Calculated properties

Within r2SCAN meta-GGA, monoclinic LiO8 in C2, #5 ((001) biaxial strain, ε = -2.4%) is found to have a cell parameter a of 7.538 angstrom, a cell parameter along the b axis of 5.867 angstrom, a c-axis lattice parameter of 4.980 angstrom, a volumetric mass density of 2.561 g/cm3 and an out-of-plane strain normal to (001) of 0.557 %.
Within r²SCAN+D3(BJ), monoclinic ClF (chlorine monofluoride) in P2_1/c, #14 (at 6 GPa) is found to have a min. optical phonon freq. at Γ (imag. as negative) of 95.04 cm⁻¹.
Zn2As3Br in C2/c was studied in GGA-PBEsol, where its bulk elastic modulus equals 47 GPa.
Within SOGGA11-X, cubic Be4Se3O in P-43m, #215 (uniaxial strain ε = +2% along [110]) is found to have a calculated electronic band gap of 4.32 eV.